Simulation summary

formula; system; theory; remark; log10(equilibrium coverage) of the molecularly adsorbed species at 400 °C, as a fraction of sites and with reactions neglected
amorphous SiO2 with 4.1×10¹⁴ OH/cm²; "MoCl5 adsorbed on a full inhibitor layer of tris(dimethylamino)(methyl)silane (bound by SiMe(NMe2)3 + H* → SiC5H15N2* + C2H7N; 1.4 per nm²), cell footprint 1.45 nm², gas pressure set to 10 Pa"; transition-state theory on rev-vdW-DF2//r2SCAN+rVV10; "not checked against measurements; one patch of a glass that a learned potential made; the adsorbed precursor is ionized, so this holds only at about one per cell; the slab has a lower form; with estimated vibrations"; -8.2